A15 Cr3Ir, Pb_Ir, 1 in 8 | DFT-r2SCAN | lattice parameter a: 4.645 Å | average distance from the dopant site to its 12 nearest neighbors: 2.709 Å | relative change in volume per atom: 2.208 %
Ga3Al3N5Sb in P3m1, #156 | LAK | mean density of states in a window of roughly ±0.4 eV centred on EF: 0.086 states/eV per atom
tetragonal PbTiO3 in P4mm, V substituting for Ti, 8.33% V | DFT-r2SCAN | total magnetic moment per cell: 1 μB
Y2N in R-3m, #166 | DFT-PBEsol | V/N: 20 Å^3/atom